{"formula": "amorphous phase of InGaZnO₄ (3 K/ps quench)", "case": "H atom (neighbours In at 1.73 Å (which has 4 O); nearest O at 2.50 and 2.82 Å) at an O vacancy holding two H (charge 0; as two H on metals; the missing O was bonded to 1 In, 1 Ga and 1 Zn; nearest metals Zn at 2.1 Å, In at 2.1 Å, Zn at 2.7 Å, Ga at 3.0 Å and Ga at 3.1 Å)", "xc": "HSE06 on r2SCAN geometries", "remark": "such values missed their lab check, which had only other elements; a learned potential made the glass", "C_Q (e²qQ/h) of ²H [MHz]": 0.060, "η (EFG)": 0.01}